{"compound": "As2O3", "space_group": "P2_1, no. 4", "method": "r2SCAN+rVV10", "mean As on-site force constant [N/m]": 377, "mean O on-site force constant [N/m]": 235}
{"compound": "CsScGeS3", "space_group": "P2_1/m, no. 11", "method": "r2SCAN+rVV10", "mean Cs on-site force constant [N/m]": 34, "mean Sc on-site force constant [N/m]": 137, "mean Ge on-site force constant [N/m]": 122, "mean S on-site force constant [N/m]": 107}
{"compound": "La2TiS5", "space_group": "Pnma, no. 62", "method": "r2SCAN", "mean La on-site force constant [N/m]": 126, "mean Ti on-site force constant [N/m]": 147, "mean S on-site force constant [N/m]": 109}
{"compound": "sulvanite-type Cu3TaS4", "space_group": "P-43m, no. 215", "method": "r2SCAN", "mean Cu on-site force constant [N/m]": 74, "mean Ta on-site force constant [N/m]": 451, "mean S on-site force constant [N/m]": 163}
{"compound": "Bi2AsS2", "space_group": "C2/m, no. 12", "method": "r2SCAN+rVV10", "mean Bi on-site force constant [N/m]": 106, "mean As on-site force constant [N/m]": 135, "mean S on-site force constant [N/m]": 88}
{"compound": "ZrAs2O7", "space_group": "C2/c", "method": "r2SCAN", "mean Zr on-site force constant [N/m]": 363, "mean As on-site force constant [N/m]": 793, "mean O on-site force constant [N/m]": 286}
{"compound": "CaAl2S4", "space_group": "Pnma", "method": "r2SCAN", "mean Ca on-site force constant [N/m]": 90, "mean Al on-site force constant [N/m]": 169, "mean S on-site force constant [N/m]": 142}
{"compound": "C7H6N4S", "space_group": "P-1", "method": "r2SCAN+rVV10", "mean C on-site force constant [N/m]": 794, "mean H on-site force constant [N/m]": 226, "mean N on-site force constant [N/m]": 602, "mean S on-site force constant [N/m]": 355}
{"compound": "Cu6WSiS8", "space_group": "P6_3mc, no. 186", "method": "r2SCAN", "mean Cu on-site force constant [N/m]": 80, "mean W on-site force constant [N/m]": 481, "mean Si on-site force constant [N/m]": 264, "mean S on-site force constant [N/m]": 174}
{"compound": "RbFe3(SeO4)2(OH)6", "space_group": "R-3m", "method": "r2SCAN+U", "mean Rb on-site force constant [N/m]": 60, "mean Fe on-site force constant [N/m]": 261, "mean H on-site force constant [N/m]": 266, "mean Se on-site force constant [N/m]": 927, "mean O on-site force constant [N/m]": 316}
{"compound": "pyrite-type MnTe2", "space_group": "Pa-3, no. 205", "method": "r2SCAN+rVV10", "mean Mn on-site force constant [N/m]": 61, "mean Te on-site force constant [N/m]": 92}
{"compound": "FeU2S5", "space_group": "C2/c, no. 15", "method": "r2SCAN", "mean Fe on-site force constant [N/m]": 67, "mean U on-site force constant [N/m]": 147, "mean S on-site force constant [N/m]": 108}
{"compound": "monoclinic Y2O3", "space_group": "C2/m", "method": "r2SCAN", "mean Y on-site force constant [N/m]": 246, "mean O on-site force constant [N/m]": 163}
{"compound": "WSeS", "space_group": "P-3m1, no. 164", "method": "r2SCAN+rVV10", "mean W on-site force constant [N/m]": 407, "mean Se on-site force constant [N/m]": 214, "mean S on-site force constant [N/m]": 217}
{"compound": "BaSrAuAs", "space_group": "F-43m, no. 216", "method": "r2SCAN+rVV10", "mean Ba on-site force constant [N/m]": 67, "mean Sr on-site force constant [N/m]": 49, "mean Au on-site force constant [N/m]": 28, "mean As on-site force constant [N/m]": 57}
{"compound": "ThSnI6", "space_group": "P-31c, no. 163", "method": "r2SCAN+rVV10", "mean Th on-site force constant [N/m]": 149, "mean Sn on-site force constant [N/m]": 48, "mean I on-site force constant [N/m]": 45}
{"compound": "CsMnCl3", "space_group": "R-3m, no. 166", "method": "r2SCAN+U+rVV10", "mean Cs on-site force constant [N/m]": 25, "mean Mn on-site force constant [N/m]": 89, "mean Cl on-site force constant [N/m]": 56}
{"compound": "ordered GaAs0.75P0.25", "space_group": "P-43m, no. 215", "method": "r2SCAN", "mean Ga on-site force constant [N/m]": 157, "mean As on-site force constant [N/m]": 188, "mean P on-site force constant [N/m]": 185}
{"compound": "γ-Ge3N4", "method": "r2SCAN", "mean Ge on-site force constant [N/m]": 371, "mean N on-site force constant [N/m]": 322}
{"compound": "Li5TaO5", "space_group": "C2/c", "method": "r2SCAN", "mean Li on-site force constant [N/m]": 72, "mean Ta on-site force constant [N/m]": 712, "mean O on-site force constant [N/m]": 218}
{"compound": "SrMg2O3", "space_group": "Immm", "method": "r2SCAN", "mean Sr on-site force constant [N/m]": 109, "mean Mg on-site force constant [N/m]": 210, "mean O on-site force constant [N/m]": 169}
{"compound": "ZnMnAl4Se8", "space_group": "P-4, no. 81", "method": "r2SCAN+rVV10", "mean Zn on-site force constant [N/m]": 93, "mean Mn on-site force constant [N/m]": 110, "mean Al on-site force constant [N/m]": 174, "mean Se on-site force constant [N/m]": 137}
{"compound": "tetragonal CdP2", "method": "r2SCAN", "mean Cd on-site force constant [N/m]": 91, "mean P on-site force constant [N/m]": 192}
{"compound": "ErZnAsO", "space_group": "P4/nmm, no. 129", "method": "r2SCAN", "mean Er on-site force constant [N/m]": 191, "mean Zn on-site force constant [N/m]": 86, "mean As on-site force constant [N/m]": 118, "mean O on-site force constant [N/m]": 189}
{"compound": "ZnMn2GeO6", "space_group": "R3, no. 146", "method": "r2SCAN+U", "mean Zn on-site force constant [N/m]": 134, "mean Mn on-site force constant [N/m]": 310, "mean Ge on-site force constant [N/m]": 397, "mean O on-site force constant [N/m]": 220}
{"compound": "YPd2B2C", "space_group": "I4/mmm, no. 139", "method": "r2SCAN", "mean Y on-site force constant [N/m]": 83, "mean Pd on-site force constant [N/m]": 201, "mean B on-site force constant [N/m]": 211, "mean C on-site force constant [N/m]": 356}
{"compound": "Cs3Ho2Br9", "space_group": "R-3c, no. 167", "method": "r2SCAN+rVV10", "mean Cs on-site force constant [N/m]": 18, "mean Ho on-site force constant [N/m]": 159, "mean Br on-site force constant [N/m]": 56}
{"compound": "CaSc2O4", "space_group": "Cmcm", "method": "r2SCAN", "mean Ca on-site force constant [N/m]": 146, "mean Sc on-site force constant [N/m]": 261, "mean O on-site force constant [N/m]": 173}
{"compound": "BSeF", "space_group": "R3m, no. 160", "method": "r2SCAN+rVV10", "mean B on-site force constant [N/m]": 341, "mean Se on-site force constant [N/m]": 221, "mean F on-site force constant [N/m]": 233}
{"compound": "Th(SO4)(OH)2", "space_group": "Pnma, no. 62", "method": "r2SCAN", "mean Th on-site force constant [N/m]": 320, "mean H on-site force constant [N/m]": 274, "mean S on-site force constant [N/m]": 1239, "mean O on-site force constant [N/m]": 363}
{"compound": "ZnSbF7", "space_group": "Imma", "method": "r2SCAN", "mean Zn on-site force constant [N/m]": 190, "mean Sb on-site force constant [N/m]": 810, "mean F on-site force constant [N/m]": 157}
{"compound": "FeAs2O6", "space_group": "C2/m, no. 12", "method": "r2SCAN+U", "mean Fe on-site force constant [N/m]": 122, "mean As on-site force constant [N/m]": 600, "mean O on-site force constant [N/m]": 285}